DFT results

| formula | space group | theory | arithmetic mean of the Voigt and Reuss shear moduli [GPa] | Young's modulus (Voigt–Reuss–Hill average) [GPa] | ν (Hill average) | isotropic aggregate V$_P$ [km s⁻¹] | transverse elastic wave velocity in the polycrystal [km s⁻¹] | θ$_D$ from elastic constants [K] |
|---|---|---|---|---|---|---|---|---|
| Hf$_2$TiO$_6$ | No. 71 | MACE-MPA-0 (machine-learned potential) | 60.53 | 167.8 | 0.386 | 6.064 | 2.611 | 402.3 |